Simulation summary

formula & system & functional & remark & activation energy from the local Arrhenius slope for gaseous product desorption at 250 °C [eV] & log10 k$_{des}$ (k$_{des}$ in s⁻¹) for the gaseous product at 250 °C \\
\hline
amorphous SiO2 with 4.1 OH per nm², carrying the product of Ru(chd)(CO)3 → Ru(chd)(CO)2* + CO & reaction Ru(chd)(CO)2* + H2 → Ru(chd)(CO)2(H2) (which leaves the surface), 1.45 nm² slab cell, gas phase at 10 Pa & transition-state theory on ωB97M-V//r2SCAN+rVV10 & not checked against measurements; one patch of a glass that a learned potential made; the precursor's own reaction is doubtful; the slab has a lower form & 0.65 & 11.6 \\